Calculated properties

LaGa$_3$Al in I4mm, no. 107, (100) surface plane, thickness t = 9.0 Å by HSE06 → work function 3.80 eV
Y3Ge2 in P4/mbm, (101) surface, 3.7 Å film by AM05 → work function 2.39 eV